Computed values

Within LDA+SOC, a (0001)-oriented film of Ir4Co (approximately 11 Å thick, {111} in cubic notation, with ruthenium replacing the outermost iridium) is found to have a N(E) within ~0.2 eV of EF of 1.419 states/eV per atom, a largest local spin magnetic moment μ_spin of 1.201 Bohr magnetons and a max. abs. orbital moment on a single atom of 0.075 Bohr magnetons. Within MS-B86bl, a (111)-oriented film of YbIn3 (thickness ≈ 8 Å, Sn substituted for the outermost In) (remark: doubtful) is found to have a N(E) within ~0.2 eV of EF of 0.198 states/eV per atom. Within r²SCAN+rVV10, a 2D slab of NbW4S8Se2 (space group Cm) (2 monolayers) is found to have a N(E) within ~0.2 eV of EF of 0.242 states/eV per atom. Within DFT-LDA, the (11-20) V2CGe surface (space group R3m) (film thickness 8.8 Å) is found to have a N(E) within ~0.2 eV of EF of 0.784 states/eV per atom. Within PBEsol+SOC, a (0001)-oriented film of Pt2Cu (roughly 13 angstroms thick) is found to have a N(E) within ~0.2 eV of EF of 0.991 states/eV per atom. Sr2LaRh (space group R3m) was studied in DFT-LDA, where its N(E) within ~0.2 eV of EF equals 0.719 states/eV per atom and its mean carrier speed at the Fermi energy equals 2.517 10⁵ m/s. Within r2SCAN meta-GGA, a (100)-oriented film of Mg3Si2 (roughly 8 angstroms thick) is found to have a N(E) within ~0.2 eV of EF of 0.221 states/eV per atom. Within HSE06 hybrid DFT, the (1 0 0) LaZnAl surface (space group Imm2) (film thickness 4.6 Å) is found to have a N(E) within ~0.2 eV of EF of 0.887 states/eV per atom.